Calculated properties

Q: What does DFT-r2SCAN give for intermetallic LuAgPb (P-62m)?
A: The reflectivity (450 nm) is 56 %, the reflectivity (550 nm) is 54 %, the reflectivity (633 nm) is 51 % and the reflectivity (650 nm) is 50 %.